DFT results

With HSE, we obtain for ordered Cd0.6Zn0.4S (Imm2, No. 44) a mean atomic volume of 23.1 Å³ per atom.
Calculations on the (100) surface plane of ordered Hf0.5Ti0.5Ni (P21/m, No. 11) (9.5 Å film) with r²SCAN yield an average nearest-neighbor distance of 2.521 angstrom, a height difference between the highest and lowest nuclei in the film of 7.334 angstrom and a separation of the closest pair of atoms of 2.451 angstrom.